DFT results

Task: estimate the r2SCAN meta-GGA result for C1b MnPtSn.
Answer: abs((N_↑ − N_↓)/(N_↑ + N_↓)) at E_F 26 %

Q: What does r2SCAN meta-GGA give for monoclinic Cd2Si2Sb3P in C2?
A: The net spin moment is 0.00 Bohr magnetons per atom.

Q: What does DFT-LDA give for orthorhombic Ti3GaO in Cmcm?
A: The atomic volume is 12.8 Å^3/atom.

Task: estimate the r2SCAN meta-GGA result for V3Mo13 in Amm2.
Answer: net spin moment 0.00 Bohr magnetons per atom